Simulation summary

According to r2SCAN on r2SCAN+rVV10 geometries, an O atom (in C2H6GaO3; bonded to H and O; accepting 2 H bonds from O, donating an H bond to O) of the adsorbed product of the step O-GaMe2* + O3 → O-GaMe(CH2-OOOH)* (earlier: GaMe3 binds at O-H and loses Me as CH4) on low-cristobalite SiO2 (101) facet terminated by single silanols at 4.9/nm² (surface coverage 0.61 nm⁻²) (remark: the product may have lower forms) has a ground-state QTAIM charge of O of -0.69 e, a final-state partial charge on O from Bader analysis, including the charge of the core hole of -0.46 e and an adsorbate Bader electron gain in the core-hole state (overstates charge transfer) of 0.13. According to r²SCAN, a nearest-neighbor F_O–H_i pair in cubic yttrium sesquioxide (charge 0, atom: O with 4 Y at 2.19 to 2.35 Å, 4.6 Å from the defect) has an O Bader charge q (ground state) of -1.46 e and a Δq_Bader(O) relative to the pristine bulk of 0.01 e. According to r²SCAN, an O atom (bonded to 1 Si at 1.61 Å and 1 Ta at 2.02 Å with an angle of 132°; 2.1 Å into the amorphous SiO2 from the electrode's outer plane) in a stack of TaN(001)/a-SiO2/TaN(001) (+4.0 O/nm²) (remark: one small model of the interface) has a ground-state QTAIM charge of O of -1.48 e and a change in the atom's electron count on creating its core hole, for bands within about 1 eV of the Fermi level of -0.01. According to r²SCAN, a Hg_Al center in alpha-aluminum(III) oxide [#167] (charge state -1) has a q_Bader(O) averaged over 3 atoms 2.1 Å from the defect center of -1.51 e, a q_Bader(O) averaged over 3 atoms 2.5 Å from the defect center of -1.62 e, a q_Bader(Al) averaged over 3 atoms 2.9 Å from the defect center of 2.51 e, a q_Bader(O) averaged over 3 atoms 3.0 Å from the defect center of -1.67 e, an Al Bader charge (one atom, 3.0 Å from the defect center) of 2.52 e and a q_Bader(Al) averaged over 2 atoms 3.1 Å from the defect center of 2.51 e. According to r²SCAN, a nearest-neighbor Sn_Hf–H_i pair in monoclinic hafnium(IV) oxide [#14] (charge -1, atom: O with 2 Hf at 2.04 to 2.08 Å and 1 Sn at 2.15 Å, 2.1 Å from the defect) has an O Bader charge q (ground state) of -1.30 e and a Δq_Bader(O) relative to the pristine bulk of -0.01 e. At the r²SCAN level, oxygen trapped by the aluminum vacancy in niobium trialuminide (NbAl3) [#139] (energetically preferred Al site, 4 Al and 1 Nb in the coordination shell of O) shows a q_Bader(O) of -1.82 e and a Bader atomic volume of oxygen of 12.4 Å³. According to r²SCAN, an Y_Ge center in tetragonal germanium(IV) oxide (charge -1, atom: O with 2 Ge at 1.82 Å and 1 Y at 2.13 Å, 2.1 Å from the defect) has an O Bader charge q (ground state) of -1.34 e and a Δq_Bader(O) relative to the pristine bulk of -0.05 e. According to r²SCAN, Si on Ga's site next to a vacancy of Ga in beta-Ga2O3 [C2/m] (charge -2, on the Ga site with 4 O at 1.84 to 1.87 Å, atom: O with 3 Ga at 1.89 to 1.94 Å, 2.0 Å from the defect) has an O Bader charge q (ground state) of -1.27 e and a Δq_Bader(O) relative to the pristine bulk of 0.04 e. According to r²SCAN, Si on In's site next to a vacancy of In in bixbyite In2O3 [Ia-3] (charge -2, on the In site with 6 O at 2.18 Å and the In site with 6 O at 2.13 to 2.23 Å) has a q_Bader(O) averaged over 2 atoms 1.5 Å from the defect center of -1.48 e, an In Bader charge (one atom, 2.7 Å from the defect center) of 1.92 e, an O Bader charge (one atom, 2.7 Å from the defect center) of -1.48 e, an O Bader charge (one atom, 2.8 Å from the defect center) of -1.24 e, an O Bader charge (one atom, 3.0 Å from the defect center) of -1.25 e and an In Bader charge (one atom, 3.0 Å from the defect center) of 1.94 e. According to r²SCAN, an O atom (bonded to 1 Si at 1.64 Å and 2 Al at 1.82 to 1.95 Å; bonded to the added Si; 3.9 Å into the amorphous Al2O3 from the electrode's outer plane) at Si on Al's site (2.9 Å into the amorphous Al2O3 from the electrode's outer plane) in a stack of amorphous Al2O3 between Mo(110) electrodes with 6.2 more O per nm² (remark: one small model of the interface; the stack has a lower, rebuilt form; includes a wider rearrangement of the stack) has a ground-state QTAIM charge of O of -1.72 e and a change in the atom's electron count on creating its core hole, for bands within about 1 eV of the Fermi level of 0.00. According to r2SCAN on r2SCAN+rVV10 geometries, a surface O atom (bonded to H and Si, and to B of the adsorbate; donating an H bond to O; 0.1 Å below the adsorbate-free surface's top heavy atom) beside intact adsorbed BF3 on Si(100)-(2×1) with every dimer capped by one OH and one H, the OH groups aligned on one side of the row (surface coverage 0.85 nm⁻²) has a ground-state QTAIM charge of O of -1.51 e and a final-state partial charge on O from Bader analysis, including the charge of the core hole of -0.92 e. At the r2SCAN on r2SCAN+rVV10 geometries level, an O atom (in CO; bonded to C, and to Ta of the surface) of reacted CO (turned into CNO (with N from the slab, on Ta)) on bare cubic TaN(100), distorted (coverage 0.65 per nm²) (remark: the thin slab distorts; the surface is metastable, as it has a lower form; includes a rearrangement of the slab; other products may be lower) shows a ground-state QTAIM charge of O of -1.23 e, a final-state partial charge on O from Bader analysis, including the charge of the core hole of -0.73 e and an adsorbate Bader electron gain in the core-hole state (overstates charge transfer) of 0.72. At the r²SCAN level, Sn on Zn's site in wurtzite ZnO [P63mc] (charge +2) shows a q_Bader(O) averaged over 4 atoms 2.0 Å from the defect center of -1.26 e, an O Bader charge (one atom, 3.1 Å from the defect center) of -1.28 e and a q_Bader(Zn) averaged over 10 atoms 3.3 Å from the defect center of 1.28 e. According to r²SCAN, an O atom (bonded to 1 W at 2.02 Å and 2 Hf at 2.11 to 2.32 Å; 1.7 Å into the orthorhombic Hf0.5Zr0.5O2 from the electrode's outer plane that the polarization points away from) in a stack of orthorhombic Hf0.5Zr0.5O2 sandwiched between W(001) electrodes with 6.0 additional O atoms/nm² (remark: one small model of the interface; the stack has a lower, rebuilt form) has a ground-state QTAIM charge of O of -1.28 e and a change in the atom's electron count on creating its core hole, for bands within about 1 eV of the Fermi level of -0.02. At the r²SCAN level, a nearest-neighbor P_Si–O_i pair in 4H-carborundum [#186] (4H polytype, charge -1, on the Si site with 4 C at 1.88 to 1.89 Å, atom: O with 1 P at 1.77 Å, 3 Si at 1.78 to 1.80 Å and 5 C at 2.27 to 2.32 Å, part of the defect) shows an O Bader charge q (ground state) of -1.70 e. According to r²SCAN, a vacancy of O in cubic Sc2O3 [Ia-3] (charge 0, atom: O with 4 Sc at 2.10 to 2.14 Å, 2.7 Å from the defect) (remark: leaves out electrons in basins with no nucleus) has an O Bader charge q (ground state) of -1.40 e and a Δq_Bader(O) relative to the pristine bulk of -0.02 e.